First-principles data

At the HSE06 hybrid DFT level, CuBa2O2F2 [I4/mmm] (at 8 GPa) shows a computed band gap of 0.00 eV.

According to WC, Cd3Pb3S2Te4 [P4mm] (remark: doubtful: it includes the strain energy of another functional's geometry) has a formation energy of -0.30 eV per atom.

At the r2SCAN meta-GGA level, Mg3CdF8 [Cmmm] (+1.5% biaxial strain in the (100) plane) shows an electron effective mass of 0.59 electron masses.

At the r2SCAN meta-GGA level, Ga2InB2Sb5 [R3m] shows a volume of 25.7 Å³ per atom.